compound  system  functional  remark  dissolution energy of α-Al₂O₃ in the host, with monoclinic HfO<sub>2</sub> expelled [eV per Al]
vacuum-separated HfO<sub>2</sub> (-111) slab containing 6 cation layers and constructed from the monoclinic structure (space group P21/c)  2×1 cell, bare, doped with 2 Al for Hf and 1 O vacancy per 87 Å² cell, dopants in the outermost cation layer  one-shot HSE06 on r²SCAN+rVV10 orbitals and geometries  not checked against measurements  0.713